First-principles data

Formula & Space group & Case & Method & Remark & Result \\
\hline
potassium hydrogen sulfide (KHS) & Pmc2_1 & - & evGW0@r2SCAN & - & median ħω of optical transitions 11.58 eV \\
delafossite CuLaO2 & R-3m & - & HSE & - & median ħω of optical transitions 8.288 eV \\
RbCsAu4As2 & F222 & - & r2SCAN+rVV10 & - & median ħω of optical transitions 2.249 eV \\
Ca4H3F5 & P-43m & - & HSE06+BSE & - & median ħω of optical transitions 8.074 eV \\
PbCaZnS3 & Cmcm & - & GGA-PBEsol & - & median ħω of optical transitions 4.553 eV \\
sodalite-type zinc(II) oxide & - & - & GGA-PBEsol & - & median ħω of optical transitions 6.855 eV \\
PdGeSe3 & C2/m & - & rev-vdW-DF2 & - & median ħω of optical transitions 2.680 eV; harmonic mean of the directional hole effective masses 1.227 m_0 \\
Ga2GeMgN4 & Amm2 & - & r²SCAN & - & median ħω of optical transitions 7.660 eV \\
arsenopyrite-type RhP2 & P21/c & - & GW (G0W0 from r2SCAN) & - & median ħω of optical transitions 4.048 eV \\
GaAl3P4 & Pmm2 & neutral Al-on-Ga antisite, under -0.75% of biaxial strain in the (100) plane ({110} on the underlying cubic axes), 32-atom cell & EV93 & - & median ħω of optical transitions 5.035 eV \\
In5PS3Sb2 & Pmm2 & - & sX-LDA & - & median ħω of optical transitions 4.052 eV \\
Al4As2InSb3 & Cm & - & mTASK & - & median ħω of optical transitions 5.202 eV \\
cesium hexafluoroosmate(V) (CsOsF6) & R-3m & - & GGA-PBEsol & doubtful: two programs disagree under PBEsol & median ħω of optical transitions 10.23 eV \\
Mg4SeTe3 & Pm-3m & - & r²SCAN & - & median ħω of optical transitions 5.162 eV; MgSe–MgTe mixing energy (Fm-3m endmembers as reference) 40.73 meV atom⁻¹ \\
AgZnGaS3 & P1 & - & HSE & - & median ħω of optical transitions 7.150 eV \\
AgBa4Cu3Sb4Sr4 & P-43m & - & GGA-PBEsol & - & median ħω of optical transitions 0.727 eV; BaSrAgSb–BaSrCuSb mixing energy (F-43m endmembers as reference) 0.483 meV atom⁻¹ \\